Mg_Sn (next to 10 Nb and 2 Ta) in Ta2Nb10Sn3As (space group Pmmm, no. 47) (1 out of 6) was studied in optB88-vdW, where its density of states within about 0.4 eV of the Fermi level equals 1.058 states/eV per atom. Within HISS, Zr3NO(0001) (space group R-3, no. 148) (5.2 Å thick) is found to have a density of states within about 0.2 eV of the Fermi level of 0.615 states/eV per atom. Al_As⁰ (site 2 of 2) in Al2AsSb (space group Pmm2, no. 25) (48-atom supercell, elemental reference states) was studied in TM (remark: doubtful: it includes the strain energy of another functional's geometry), where its formation energy equals 3.40 eV. Within PET-OMAD-S (machine-learned potential), La4Y2SbP3 (space group Amm2, no. 38) is found to have a formation energy of -1.18 eV per atom. Within r²SCAN+D3(BJ), cadmium cyanamide(10-10) (space group R-3m, no. 166) (5.1 Å thick) is found to have a surface energy of 1.21 J/m². Within LDA, Au_Mg (site 3 of 3) in Mg4STe3 (space group Pmn21, no. 31) (1 out of 16) is found to have a calculated widest gap near the Fermi level of 1.624 eV and a calculated gap between filled and empty levels of 0.102 eV. A neutral Se vacancy (site 2 of 9) in Pt5SSe9 (space group P3m1) (60-atom cell, from the pure elements) was studied in MACE-MPA-0 (machine-learned potential) (remark: doubtful: it includes the strain energy of another functional's geometry), where its formation energy equals 1.40 eV. The (110) surface of Fe2Ni3Cu (space group P4/mmm) (5.3 Å film) was studied in HSE (remark: doubtful: it includes the strain energy of another functional's geometry), where its surface energy equals 1.78 J/m².